{"compound": "adsorbate-free Co(0001)", "system": "surface Co atom (bonded to 9 Co, and to Mo of the adsorbate; 0.1 Å below the adsorbate-free surface's top heavy atom) beside the adsorbed product of the step MoO2Cl2 → MoOCl2* + O*, at a coverage of 1.19/nm²", "method": "r2SCAN+rVV10", "remark": "the product may have lower forms", "shortest Co-Co bond distance [Å]": 2.32, "length of the longest cobalt–cobalt bond [Å]": 2.65, "surface–adsorbate Co–Mo bond length [Å]": 2.21}